Calculated properties

iPrOH adsorbed on bare GaAs(110), coverage 0.74 per nm², intact by r2SCAN+rVV10 → E<sub>def</sub>,surf 0.14 eV, deformation energy of the adsorbate 0.06 eV, E<sub>int</sub> between the deformed adsorbate and surface -1.35 eV, nonlocal correlation contribution to the adsorption energy (dispersion) -0.26 eV
WCl5 adsorbed on bare Ni(111), coverage 1.20 per nm², intact by r2SCAN+rVV10 → E<sub>def</sub>,surf 0.26 eV, deformation energy of the adsorbate 2.44 eV, E<sub>int</sub> between the deformed adsorbate and surface -6.79 eV, nonlocal correlation contribution to the adsorption energy (dispersion) -0.92 eV, ΔZPE_ads 0.01 eV, maximum harmonic frequency of the adsorbate 343 1/cm
CH4 adsorbed on hydroxylated α-Al2O3(1-102), with 4.1 terminal OH and 4.1 bridging OH per nm², coverage 0.82 per nm², intact by r2SCAN+rVV10 → E<sub>def</sub>,surf 0.00 eV, deformation energy of the adsorbate 0.00 eV, E<sub>int</sub> between the deformed adsorbate and surface -0.22 eV, nonlocal correlation contribution to the adsorption energy (dispersion) -0.12 eV, ΔZPE_ads 0.04 eV, maximum harmonic frequency of the adsorbate 3142 1/cm
bare m-HfO<sub>2</sub>(-111) with adsorbed TiF<sub>4</sub>, coverage 0.76 per nm², intact by r2SCAN+rVV10 → E<sub>def</sub>,surf 2.86 eV, deformation energy of the adsorbate 3.20 eV, E<sub>int</sub> between the deformed adsorbate and surface -9.17 eV, nonlocal correlation contribution to the adsorption energy (dispersion) -0.44 eV, ΔZPE_ads 0.05 eV, maximum harmonic frequency of the adsorbate 752 1/cm
trisilylamine (TSA) on the bare AlN(10-10) surface, coverage 1.08 per nm², intact by r2SCAN+rVV10 (remark: at best metastable, as a reacted form is lower in r2SCAN+rVV10) → E<sub>def</sub>,surf 0.07 eV, deformation energy of the adsorbate 0.20 eV, E<sub>int</sub> between the deformed adsorbate and surface -1.55 eV, nonlocal correlation contribution to the adsorption energy (dispersion) -0.43 eV
GaEt3 adsorbed on Si(111), with one Cl on each top Si atom, coverage 0.87 per nm², intact by r2SCAN+rVV10 → E<sub>def</sub>,surf 0.00 eV, deformation energy of the adsorbate 0.00 eV, E<sub>int</sub> between the deformed adsorbate and surface -0.52 eV, nonlocal correlation contribution to the adsorption energy (dispersion) -0.38 eV
SiHCl3 adsorbed on bare Ti(0001), coverage 0.84 per nm², intact by r2SCAN+rVV10 (remark: the slab's magnetism is unchecked; the slab's magnetism is probably much exaggerated; at best metastable, as a reacted form is lower in r2SCAN+rVV10) → E<sub>def</sub>,surf 0.04 eV, deformation energy of the adsorbate 0.01 eV, E<sub>int</sub> between the deformed adsorbate and surface -0.53 eV, nonlocal correlation contribution to the adsorption energy (dispersion) -0.37 eV, ΔZPE_ads 0.00 eV, maximum harmonic frequency of the adsorbate 2290 1/cm
GaMe3 adsorbed on GaN(10-10), with one NH2 on each top Ga and one H on each top N, coverage 1.01 per nm², intact by r2SCAN+rVV10 → E<sub>def</sub>,surf 0.37 eV, deformation energy of the adsorbate 0.35 eV, E<sub>int</sub> between the deformed adsorbate and surface -1.90 eV, nonlocal correlation contribution to the adsorption energy (dispersion) -0.39 eV
W(NtBu)2(NMe2)2 adsorbed on α-cristobalite SiO2(101) with 4.9 F per nm², coverage 0.61 per nm², intact by r2SCAN+rVV10 → E<sub>def</sub>,surf 0.01 eV, deformation energy of the adsorbate 0.01 eV, E<sub>int</sub> between the deformed adsorbate and surface -0.70 eV, nonlocal correlation contribution to the adsorption energy (dispersion) -0.53 eV
Ta(NtBu)(NEt2)3 adsorbed on fluorinated bixbyite Y2O3(111), with 3.1 bridging F per nm², coverage 0.52 per nm², intact by r2SCAN+rVV10 (remark: a bond of the surface opens) → E<sub>def</sub>,surf 0.51 eV, deformation energy of the adsorbate 1.42 eV, E<sub>int</sub> between the deformed adsorbate and surface -3.73 eV, nonlocal correlation contribution to the adsorption energy (dispersion) -1.20 eV
W(CO)<sub>6</sub> adsorption on fluorinated bixbyite In<sub>2</sub>O<sub>3</sub>(111), bridging F coverage 3.4 nm⁻², coverage 0.56 per nm², intact by r2SCAN+rVV10 → E<sub>def</sub>,surf 0.03 eV, deformation energy of the adsorbate 0.05 eV, E<sub>int</sub> between the deformed adsorbate and surface -0.80 eV, nonlocal correlation contribution to the adsorption energy (dispersion) -0.46 eV
atomic N adsorbed on amorphous Si2N2O with 1.7 NH2, 3.4 OH and 3.4 NH per nm², coverage 0.85 per nm² by r2SCAN+rVV10 (remark: one small patch, and a learned potential made the glass; the surface is metastable, as it has a lower form; a bond of the surface opens) → E<sub>def</sub>,surf 2.41 eV, E<sub>int</sub> between the deformed adsorbate and surface -5.14 eV, nonlocal correlation contribution to the adsorption energy (dispersion) -0.12 eV, ΔZPE_ads 0.11 eV, maximum harmonic frequency of the adsorbate 1176 1/cm
NO adsorbate on a bare hexagonal La<sub>2</sub>O<sub>3</sub>(0001) slab, coverage 0.83 per nm², intact by r2SCAN+rVV10 → E<sub>def</sub>,surf 0.05 eV, deformation energy of the adsorbate 0.01 eV, E<sub>int</sub> between the deformed adsorbate and surface -0.46 eV, nonlocal correlation contribution to the adsorption energy (dispersion) -0.12 eV, ΔZPE_ads 0.03 eV, maximum harmonic frequency of the adsorbate 1826 1/cm
SiHCl<sub>3</sub> on the unpassivated, Ti-terminated (111) surface of TiN, coverage 1.08 per nm², intact by r2SCAN+rVV10 (remark: the slab's magnetism is unchecked; the slab's magnetism is probably much exaggerated; at best metastable, as a reacted form is lower in r2SCAN+rVV10) → E<sub>def</sub>,surf 0.04 eV, deformation energy of the adsorbate 0.02 eV, E<sub>int</sub> between the deformed adsorbate and surface -0.77 eV, nonlocal correlation contribution to the adsorption energy (dispersion) -0.46 eV, ΔZPE_ads -0.01 eV, maximum harmonic frequency of the adsorbate 2238 1/cm
SiHCl<sub>3</sub> over fluorinated rutile TiO<sub>2</sub>(110) bearing F at 5.2 nm⁻² in terminal and 5.2 nm⁻² in bridging sites, coverage 0.87 per nm², intact by r2SCAN+rVV10 (remark: the surface is metastable, as it has a lower form; at best metastable, as a reacted form is lower in r2SCAN+rVV10) → E<sub>def</sub>,surf 0.01 eV, deformation energy of the adsorbate 0.00 eV, E<sub>int</sub> between the deformed adsorbate and surface -0.38 eV, nonlocal correlation contribution to the adsorption energy (dispersion) -0.28 eV, ΔZPE_ads 0.01 eV, maximum harmonic frequency of the adsorbate 2301 1/cm
Mo(C<sub>6</sub>H<sub>6</sub>)<sub>2</sub> over Ru(0001) partly covered by a (2×2) O adlayer of one-quarter monolayer in hcp threefold hollows, coverage 0.99 per nm², intact by r2SCAN+rVV10 (remark: partly dissociated, with a bond stretched by over 18%; at best metastable, as a reacted form is lower in r2SCAN+rVV10; a bond of the surface opens) → E<sub>def</sub>,surf 1.43 eV, deformation energy of the adsorbate 6.70 eV, E<sub>int</sub> between the deformed adsorbate and surface -10.08 eV, nonlocal correlation contribution to the adsorption energy (dispersion) -1.09 eV